With DFT (PBEsol), we obtain for Ba3Sr5Pb16 [Pm] (remark: doubtful: the result may have an error that comes from the set-up or the analysis) a mean distance from the Pb site to its first shell of neighbours of 3.354 Å.